First-principles data

GGA-PBEsol run on vacancy-ordered double perovskite Cl6Cs2Sn [Fm-3m], +1.6% [001] uniaxial strain finished: ε(0) = 6.2
GGA-PBEsol run on Bi2Te2Se, sheet, +1.6% biaxial strain in its plane finished: average electron effective mass = 0.08 m0